Simulation summary

copper dialuminide (I4/mcm), freestanding 1.12-nm-thick (101)-oriented thin film, atomic layers: 18, termination: Al on Cu (both surfaces), as-cut outer layer spacing: 0.34 Å, adsorbate: H (ordered, top surface), coverage: 4.3 atoms/nm², temperature: 300 K, current direction: [010] by RPBE on rescaled r2SCAN geometries (remark: not checked against measurements; for the clean film: partly reconstructed from the ideal cut) → G$_{bal}$/G$_{bal}$,clean along the same crystal direction 0.858